PBEsol gives LaGaOSe2 [No. 39] a mh* (harmonic average over directions) of 0.455 m₀. r2SCAN gives W8Al3B [No. 89] a density of electronic states g(E) within roughly 0.4 eV on either side of the Fermi level of 0.593 states/eV per atom, a highest Γ-point phonon frequency of the simulation cell of 577.1 cm^-1 and a formation energy referenced to the I4/mcm phases of W2B and W2Al of 43.05 meV per atom. PET-OMat-S (machine-learned potential) predicts that HgGa4Sb4Te [No. 160] (under uniaxial strain of +1% in the [11-20] direction) has a softest optical mode frequency at q = 0 (negative if unstable) of 21.03 cm^-1. BEEF-vdW gives Sr2Cu2Ag [Immm] (remark: doubtful: it includes the strain energy of another functional's geometry) a heat of formation of -0.1 eV atom⁻¹. PBEsol predicts that LaIr5Al2 [No. 139] (in the LaPt5Al2 lattice) has a density of electronic states g(E) within roughly 0.2 eV on either side of the Fermi level of 0.709 states/eV per atom. PBEsol predicts that SnGe2SiTe8 [P-4] has a Debye characteristic temperature from elastic data of 104.2 K. LDA gives AgSnBi [No. 216] a heat of formation of 0.0 eV atom⁻¹. r2SCAN gives Mn6Bi3SeS2 [C2/m] a ρ of 7.142 g cm⁻³, an average nearest-neighbor distance of 2.690 angstrom, a length of lattice vector a of 6.617 angstrom, a cell length b of 11.45 angstrom, a c lattice constant of 7.099 angstrom and a conventional unit cell angle β of 108.1 °.